Formula  Space group  Theory  Remark  Ca₃InO–Ca₃GaO mixing energy (Pm3̄m endmembers as reference) [meV atom⁻¹]
ordered Ca₃In₀.₅Ga₀.₅O  Fm3̄m  MACE-MPA-0 (machine-learned potential)  doubtful: the cell and its end members may not have kept one structure  3.521